[DFT-r2SCAN] a-InGaZnO (In:Ga:Zn = 2:1:1), O atom (bonded to 3 In and 1 Ga; 2.72 Å from the defect) at an O vacancy (charge +2; the missing O was bonded to 1 In and 2 Ga; nearest metals In at 2.1 Å, Ga at 2.6 Å, Ga at 2.7 Å, Zn at 3.2 Å and In at 3.3 Å) (remark: such values missed their lab check; a learned potential made the glass): nuclear quadrupole coupling constant C_Q of ¹⁷O = -1.39 MHz, EFG tensor asymmetry = 0.61
[B2GP-PLYP-D3(BJ)//ωB97X-D3(BJ)] dissociative electron capture by SnH3(NCO) in the gas phase giving SnH3 + NCO⁻ (remark: not checked against measurements): thermochemical threshold at 0 K = 0.43 eV